Calculated properties

a-InGaZnO (In:Ga:Zn = 2:3:1), O atom (bonded to 2 Ga and 1 Zn at 1.82 to 1.94 Å), quenched sample no. 3, free of defects by LAK on r²SCAN geometries (remark: such values missed their lab check; a learned potential made the glass; the sign means little, as η is near 1) → ¹⁷O quadrupolar coupling constant C_Q -4.18 MHz
antimony cluster (n = 2) on a bare WC(0001) substrate with an tungsten-terminated surface, putative global minimum, unreacted with the surface by PBEsol (remark: the same calculation in r2SCAN+rVV10 missed its lab check) → average adatom–adatom binding energy per atom of the cluster, isolated-adatom reference (positive = attractive) 0.03 eV, detachment energy of one atom to an isolated adatom 0.06 eV, average energy per atom needed to remove all atoms of the cluster from the surface to vacuum as free atoms 4.84 eV
a-InZnO (In:Zn = 1:2), Zn atom (bonded to 3 O; 3.99 Å from the defect) at an O vacancy with one H 2.6 Å away (charge -1; as H on metal; the missing O was bonded to 2 In and 1 Zn; the metals nearest to the vacant site are Zn at 1.7 Å, In at 1.7 Å, In at 1.9 Å, In at 3.2 Å and Zn at 3.7 Å) by r2SCAN (remark: not checked against measurements; a learned potential made the glass; metals trap two of the electrons, and in HSE06 such forms are almost never as stable as charge +1; without the cell's charged background, about 0.2 eV higher per unit of positive charge; with the core hole its sign may differ) → Zn 1s BE shift (initial state only) vs. mean Zn BE of the defect-free film 0.63 eV, Zn 1s BE shift (initial state only, same atom, defective minus pristine) -0.06 eV
H-covered Si(001)-2×1, reaction Ga(CH3)3(g) + H* → Ga(CH3)2* + CH4(g) (exchange with a surface group; the two bonds swap partners) at a surface Ge atom next to Si, 2.36 nm² cell by transition-state theory on RPBE//r²SCAN+rVV10 (remark: not checked against measurements) → log10 of the pseudo-first-order rate constant (s⁻¹) for reaction of a free site with the gas at 1 Torr and 400 °C -8.8, log10 of the pseudo-first-order rate constant (s⁻¹) for reaction of a free site with the gas at 1 Torr and 600 °C -6.4, log10 of the pseudo-first-order rate constant (s⁻¹) for reaction of a free site with the gas at 1 Torr and 800 °C -4.9, log10 of the pseudo-first-order rate constant (s⁻¹) for reaction of a free site with the gas at 1 Torr and 1000 °C -3.9
a-GaZnO (Ga:Zn = 1:1), Zn atom (bonded to 5 O at 1.98 to 2.18 Å), quenched sample no. 6, free of defects by LAK on r²SCAN geometries (remark: such values missed their lab check; a learned potential made the glass; the sign means little, as η is near 1) → ⁶⁷Zn quadrupole coupling constant (C_Q) -20.2 MHz
the transition state for diffusion of F into the Al/Ir-terminated IrAl(110) surface, the most weakly bound atom of an adsorbed layer of 5.9 F atoms/nm² (3 per cell), with the others left on the surface, between its most stable site on the surface and that up to 2.15 Å deep by rev-vdW-DF2 (remark: a whole plane shifted sideways, so it may depend on the slab's size; the saddle leads to a state with another adatom moved) → F vibrational frequency (lower of two transverse modes, frozen lattice) 361 cm⁻¹, ν_⊥(F) (higher of two modes perpendicular to the path, fixed host) 405 cm⁻¹
hydroxylated h-La₂O₃(0001) (10.0 OH nm⁻²), band of the Hf-O stretch of OH bonded to Hf and La (one mode per cell) at the reacting site after the step O-H* + O-HfCl3* → (O)2HfCl2* + HCl (earlier: HfCl4 binds at O-H and loses Cl as HCl), in-plane cell area of 1.2 nm² by rev-vdW-DF2 (remark: not checked against measurements; one of several forms of this termination; the product may have lower forms) → IR intensity per cell from the dynamic dipole normal to the surface 7.7 km/mol
gaseous n-C4H10, name: butane by binary-encounter-Bethe (BEB) theory on G0W0 levels//ωB97X-D3(BJ) (remark: not checked against measurements) → total electron-impact ionization cross section Q_ion(100 eV) 11.7 Å², total electron-impact ionization cross section Q_ion(200 eV) 9.21 Å², total electron-impact ionization cross section Q_ion(500 eV) 5.34 Å², total electron-impact ionization cross section Q_ion(1000 eV) 3.22 Å²